[HISS] two H trapped at one O vacancy in amorphous Ga2O3 (remark: a learned potential made the glass; not checked against measurements): standard deviation of the ε(+2/0) transition level across defect sites = 0.11 eV, site-to-site variation (standard deviation) of the +2/0 level, after any energetically favourable hop at each charge = 0.13 eV
[DFT (r2SCAN)] Cl atom at the [1-100]-axis symmetric tilt grain boundary on the (11-21) plane of hcp Ru, site of lowest segregation energy, one solute atom per 0.84 nm²: closest Cl-Ru separation at the solute atom = 2.32 Å, Bader partial charge of the Cl impurity atom = -0.51 e, Voronoi atomic volume of segregated Cl = 14.0 Å³
[hybrid DFT (HSE06)] (N2)_i in a-InZnO (In:Zn = 2:1), at a site beside a void where it rests at charge 0 as an N2 molecule, with N bonded to Zn at 2.35 Å, and N bonded to Zn at 2.23 Å, Fermi level at the conduction band minimum, against N2 gas (remark: a learned potential made the glass; not checked against measurements; without dispersion; one site in one model): formation energy at charge 0 = 1.58 eV
[DD-r²SCAN] IGZO in P2/m, no. 10, P_O, with an ordered cation distribution, O site with local environment 2 Ga + 2 Zn, mean neighbour distance 2.03 Å, net spin moment 0 μB when the charge is +1 and 1 μB when it is 0, in a metastable geometry when it is +1 (remark: one charge is never the lowest (negative U); one vibration describes it poorly; from an extrapolated curve; such barriers missed their lab check, and real ones can be far lower): classical thermal barrier for electron capture from the 1D configuration-coordinate model, starting charge state +1 = 0.30 eV, activation barrier for capture of an electron at charge +1, Marcus model = 0.06 eV
[rev-vdW-DF2] Zr(NO3)4(cr), P21/c molecular solid, 4 f.u. in each primitive cell, hypothetical packing borrowed from the analogous titanium compound (remark: this method missed its lab check on differences between like compounds): zero-point energy contribution to the sublimation enthalpy = -4.0 kJ mol⁻¹
[rev-vdW-DF2] loss of one Cl atom from adsorbed SiCl3 to the Ni/Si-terminated NiSi(111) surface, leaving SiCl2* and Cl*: transition-state Si–Cl bond length for the bond being broken = 2.98 Å, magnitude of the TS imaginary frequency with the slab atoms held fixed = 45 cm-1, net adsorbate charge at the transition state from Bader analysis = -0.47 e, ΔE_ZPE‡ for the forward reaction = -0.02 eV
[detailed balance with unit sticking on rev-vdW-DF2] atomic I adsorbed on Al/Rh-terminated RhAl(110) (remark: this method missed its lab check on binding energies): log10(k_d/s⁻¹) for desorption at 200 °C = -18.9, log10(k_d/s⁻¹) for desorption at 300 °C = -13.2, log10(k_d/s⁻¹) for desorption at 400 °C = -9.2
[hybrid DFT (HSE06)] alpha-quartz SiO2 in P3221, C on Si's site next to interstitial H, charge 0, spin 1/2, about C1 symmetry, nucleus: O with 1 C at 1.33 Å and 1 Si at 1.60 Å, 1.33 Å from the atom with the most spin (remark: this charge is never the stable one): smallest-magnitude principal value of the ¹⁷O hyperfine tensor = -42.4 MHz, ¹⁷O principal hyperfine coupling constant (middle by magnitude) = -43.3 MHz, largest-magnitude principal value of the ¹⁷O hyperfine tensor = -88.9 MHz, core spin-polarisation contribution to A_iso(¹⁷O) = 10.3 MHz
[rev-vdW-DF2//r²SCAN+rVV10] clean W(110) surface, reaction [C5H7O2]* + AlMe2(OiPr) → Me* + [C5H7O2]AlMe(OiPr)* (AlMe2(OiPr) = isopropoxodimethylaluminium) at a full inhibitor layer of acetylacetone (enol) (bound by Hacac → C5H7O2* + ½ H2; 2.7 per nm²), 1.48 nm² of surface per supercell (remark: not checked against measurements): ΔE_rxn (separated reactants → adsorbed products) = -0.35 eV
[ωB97M-V//ωB97X-D3(BJ)] gas-phase dissociation Ta(NtBu)H2⁺ → Ta(NtBu)H + H⁺ (remark: not checked against measurements; a ground state's spin is unsure; spin-contaminated; lacks the spin-orbit correction): ΔE_diss(0 K) = 9.85 eV
[RPBE//r²SCAN+rVV10] clean (001) surface of germanium with 2×1 periodicity, reaction AsH3(g) → AsH2* + H* (dissociative adsorption; AsH2 goes to the Ge atom and H to the Sn atom) at neighbouring atoms of two dimers in one row (bare Ge and bare Sn), slab model with a 2.56 nm² lateral cell (remark: not checked against measurements): product energy referenced to the separated reactants = -0.38 eV
[PBE0-D3(BJ)/SMD//B3LYP-D4] aqueous substitution reaction between H3PO4 and Si(OH)3(OHf(OH)3) yielding Si(OH)3(OP(O)(OH)2) and Hf(OH)4, undissociated solutes at 1 mol L⁻¹ in pure water, no explicit solvent molecules (remark: checked against only a few measurements): ΔG at 25 °C = 22.4 kJ mol⁻¹
[detailed balance with unit sticking on optB88-vdW//rev-vdW-DF2] HI(ads) on Cu(111) (remark: the same calculation in rev-vdW-DF2 missed its lab check on binding energies): log10(k_d/s⁻¹) for desorption at 200 °C = 10.6, log10(k_d/s⁻¹) for desorption at 300 °C = 11.1, log10(k_d/s⁻¹) for desorption at 400 °C = 11.4
[RPBE-D3//r²SCAN+rVV10] GeCl4 on hydroxylated monoclinic HfO2(-111) with 2.3 terminal and 2.3 bridging OH per nm², coverage 0.76 per nm², reacted: split into GeCl3 (on Hf and O) and Cl (on Hf), 1 Ge-Cl bond opened (remark: not checked against measurements; other products may be lower): reaction energy for chemisorption from the gas, with reaction at the surface (negative = exothermic) = -1.15 eV
[harmonic transition-state theory on RPBE//rev-vdW-DF2] SiCl3OC(CH3)(CHC(CH3)(O))(a) fragmentation to SiCl2OC(CH3)(CHC(CH3)(O))(a) + Cl(a) on (110)-oriented CsCl-type RuSi with Ru and Si in the terminating layer (remark: a lower, chelated state may have been missed; the reactant is unbound in this method, so this means little): log₁₀ of the forward rate constant k_f (s⁻¹) at 200 °C = -0.1, log₁₀ of the forward rate constant k_f (s⁻¹) at 300 °C = 2.1, log₁₀ of the forward rate constant k_f (s⁻¹) at 400 °C = 3.6
[PBEsol + Landauer transport] CoSi2/F/CoSi2 stack (fluorite (111) leads, both Si-terminated, 3.3 F atoms/nm²), stacking from bottom to top, close-packed rows parallel, leads aligned (remark: the same calculation in r2SCAN missed its lab check on sharp joins of pure metals; an idealized interface; may not be converged): area-specific resistance = 1.23 fΩ m², average probability of electron reflection = 50.7 %, ballistic Landauer conductance per unit area = 0.4125 ×10¹⁵ S/m²
[DFT (r2SCAN)] aluminum in Fm-3m, no. 225, interstitial B paired with Ti substituting for Al, cell with 108 lattice sites, defect–defect distance 2.18 Å, 4 bridging host atoms, B 5-fold coordinated to Al (remark: not checked against measurements; the interaction reaches far, so further shells and periodic images may matter): binding energy E_b (positive values indicate an attractive interaction) = 0.313 eV
[optB88-vdW//rev-vdW-DF2] an adlayer of CH3C on Si-terminated TiSi(210) (axes b < c < a), 0.97 nm² cell (remark: not checked against measurements; a forced packing, past saturation): average formation energy per adsorbate with respect to CH4 and H2 gases, 11.3 adsorbates/nm² = 2.79 eV
[ωB97M-V/SMD//B3LYP-D4 with 12 explicit outer waters] aqueous C5H10NO2S⁻ ion, singlet; ligand, in any protonation state: L-methioninate: mean net charge of the outer water shell from IAO population analysis = -0.48 e
[r²SCAN+rVV10//rev-vdW-DF2] ligand dissociation step IrO(Me-amd)(ad) → IrO(ad) + Me-amd(ad) on iridium (111), Me-amd: N,N'-dimethylacetamidinate (remark: the same calculation in rev-vdW-DF2 missed its lab check): barrier height from the adsorbed reactant to the transition state = 0.16 eV
[r²SCAN ΔSCF on r²SCAN+rVV10 geometries] Mo(110) with one threefold-site O atom per two top-layer Mo atoms (2×1 periodicity), C atom (in C2H5; bonded to 2 H and C, and to 2 Mo of the surface) of reacted GaEt3 (split into C4H10Ga (on O) and C2H5 (on Mo)), 0.89 nm⁻² coverage (remark: not checked against measurements; other products may be lower): core-level C 1s binding-energy shift (relative to C bonded to 2 H, C and Ga in gaseous GaEt3, after adding the adsorbate-free surface's work function) = -0.82 eV, initial-state part of the C 1s shift (relative to C bonded to 2 H, C and Ga in gaseous GaEt3, after adding the adsorbate-free surface's work function) = 1.86 eV, final-state (screening) part of the C 1s shift (relative to C bonded to 2 H, C and Ga in gaseous GaEt3, after adding the adsorbate-free surface's work function) = -2.68 eV
[PBE0-D3(BJ)/SMD//B3LYP-D4] wet-etch step in which HF2⁻(aq) breaks the Si-Si bond of SiH2(OH)-Si(SiH3)2GeH3 (cluster model of SiGe), 3 added explicit waters, c(etchant) = 1 mol/L, along the associative path (remark: this method missed its lab check; no saddle was found, so a constrained structure stands in for it): ΔG_TS1 vs. isolated reactants (Si–O bond making plus 2 H transfers, T = 25 °C) = 80.4 kJ mol⁻¹
[scalar-relativistic ωB97M-V] free pair of neutral phosphorus and iron atoms, lowest electronic state found, relative to the separated-atom limit (remark: not checked against measurements): pair potential V(r) at r = 1.8 Å = -0.877 eV, pair potential V(r) at r = 2 Å = -1.602 eV
[hybrid DFT (HSE06)] wurtzite aluminum nitride, As_Al, most stable configuration of each charge state (remark: not checked against measurements): relaxation volume in charge state -2 with the Fermi level at the valence band maximum = 14.2 Å³, relaxation volume in charge state -2 with the Fermi level at the conduction band minimum = 0.2 Å³, dE_f/dε_∥ ((001) biaxial strain, tension positive, charge state -2, E_F = E_VBM) = -388 meV/%, strain sensitivity of the defect formation energy under [100] uniaxial tensile stress, signed minimum over orientations (q = -2, Fermi level at VBM) = -157 meV/%, upper limit over orientations of the formation energy vs. tensile strain slope, uniaxial stress along [100], charge -2, Fermi energy at the valence band edge = -99 meV/%
[BEEF-vdW on rev-vdW-DF2 geometries] clean (111) facet of Cu2O, ordered monolayer of the phosphonic acid C6H7O3P (R-PO(OH)2 → RPO3H* + H*, R = phenyl, H* on a surface anion), Γ = 3.23 molecules nm⁻², 1/cell (remark: not checked against measurements; a non-stoichiometric surface may be more stable; includes a rearrangement of the surface): ΔE_rxn per molecule (vs uncoated surface + gas, negative if favourable) = -2.21 eV
[DFT-LDA] P21/c Hf0.5Zr0.5O2 with 6.25% of the cations replaced by Y and 6.25% by Ta, cell and ions relaxed to zero stress, single Hf14Zr14Y2Ta2O64 SQS cell: mean strain-clamped static permittivity, electronic plus ionic = 18.9, lowest eigenvalue of the clamped static dielectric tensor = 15.3, intermediate principal component of the static permittivity tensor (clamped) = 19.7, ε_max^S (static, largest principal value) = 21.6
[DFT (PBEsol)] Hf0.5Zr0.5O2 in the tetragonal P42/nmc structure with V replacing 6.25% of the cations and N replacing 3.12% of the anions, cell and ions relaxed to zero stress, single Hf15Zr15V2O62N2 SQS cell (remark: the same calculation in r2SCAN+rVV10 missed its lab check): relative energy (polar Pca2_1 phase = 0) = 21.7 meV per formula unit
[DFT (r2SCAN)] nickel monoaluminide in Pm-3m, no. 221, suspended (110)-oriented film, 1.21 nm in thickness,, 6 atomic layers thick, top surface covered by an ordered nitrogen overlayer at 8.6 atoms nm⁻² (remark: the adsorbed layer is unstable against desorbing as molecules): relaxed interlayer spacing d_1,2 (layers numbered from the top) = 2.109 Å, relaxed interlayer spacing d_2,3 (layers numbered from the top) = 2.034 Å, relaxed interlayer spacing d_3,4 (layers numbered from the top) = 2.024 Å
[hybrid DFT (HSE06)] zinc-blende boron phosphide in F-43m, no. 216, La_B: maximum stable charge state = 1 e, lowest stable charge state = 0.00 e
[r²SCAN+rVV10] hydroxylated monoclinic ZrO2(-111), with 4.5 bridging OH per nm², MoCl5 adsorbed on a full inhibitor layer of butanethiol (bound by BuSH + OH* → C4H9S* + H2O; 3.0 per nm²), 1.33 nm² cell (remark: not checked against measurements): molecular adsorption energy (negative if bound) = -2.35 eV
[rev-vdW-DF2] a 5-layer stack of BN in Ab Bc Cb Bc Ca stacking, sites lettered from the bottom, anions in capitals (remark: not checked against measurements): van der Waals gap between the facing atomic planes of layers 1 and 2 from the bottom = 3.273 Å, van der Waals gap between the facing atomic planes of layers 2 and 3 from the bottom = 3.275 Å, van der Waals gap between the facing atomic planes of layers 3 and 4 from the bottom = 3.271 Å, van der Waals gap between the facing atomic planes of layers 4 and 5 from the bottom = 3.269 Å
[PBE0-D3(BJ)/SMD//B3LYP-D4] aqueous oxidation of the Si-Si bond of SiH2(OH)-Si(GeH3)3 (a cluster model of SiGe) by peracetic acid, 3 additional explicit water molecules, 1 M etchant, stepwise oxidation, alternative to the lowest pathway found (remark: this method missed its lab check): overall free-energy barrier ΔG‡ (25 °C, largest climb from the reactants or any earlier minimum) = 72.2 kJ mol⁻¹